DFT (PBEsol) predicts that Pd2AuSn (space group Pmmm) has a DOS within ~0.4 eV of E_F of 0.502 states/eV per atom.
DFT (PBEsol) gives CoNi7B4 (space group Cmm2) a formation energy per atom of -0.34 eV per atom.
DFT (r2SCAN) predicts that NaHgTe (space group C2/m) has a mean atomic volume of 33.5 Å3/atom.
WC gives Ir7Sn (space group Fm-3m) a DOS within ~0.2 eV of E_F of 0.815 states/eV per atom.
DFT (PBEsol) predicts that Ga2Si2Se7 (space group C2/m) (remark: without LO-TO splitting) has a highest-frequency Γ mode without LO–TO splitting of 388 cm⁻¹.
hybrid DFT (HSE06) predicts that LaCo2Ge2 (space group I4/mmm) (remark: doubtful: it includes the strain energy of another functional's geometry) has a formation energy per atom of -0.42 eV per atom.
DFT (r2SCAN) gives ordered In0.5Al2.5As2Bi (space group P3m1) a crystallographic density D_x of 5.044 g/cc, a mean nearest-neighbor separation of 2.547 Å, a unit-cell parameter a of 4.185 Å, a cell length c of 21.00 Å and a ⟨d_NN⟩ (Bi site, 4-fold coordination) of 2.723 Å.
DFT (r2SCAN) gives Zn3Ge (space group Immm) a formation energy per atom of 0.18 eV per atom.
DFT (PBEsol) predicts that ordered Mg0.25Cd0.75Te0.25Se0.75 (space group R3m) has an electron effective mass m* of 0.09 m₀.
rVV10 gives C14H12F12I2N2 (space group P-1) a calculated bandgap energy of 3.63 eV.
PET-OMat-S (machine-learned potential) gives YPd2Sn2 (space group I4/mmm) a formation energy per atom of -0.66 eV per atom.
SG4 gives W4Cr9 (space group R-3m) (-0.8% biaxial strain in the (0001) plane) a calculated bandgap energy of 0.00 eV.
SCAN0 gives AgAlGeS4 (space group I-4) a calculated direct gap E_g,dir of 4.319 eV and a median optical transition energy of 7.869 eV.
DFT (PBEsol) gives LiIrSi2O6 (space group R3) a lowest zone-center optical phonon frequency (negative if imaginary) of 238.0 cm⁻¹.
SevenNet-l3i5 (machine-learned potential) gives Ti4Mn3Pd (space group P4/mmm) a G_Hill of 44.36 GPa, a Young's modulus (Voigt–Reuss–Hill average) of 120.8 GPa, a C11 of 205.4 GPa, a C12 of 127.0 GPa, a C13 of 108.5 GPa and a C33 of 214.0 GPa.
HSE06+D3 gives C10H12Sb2O4 (space group P-1) a mean atomic volume of 12.2 Å3/atom.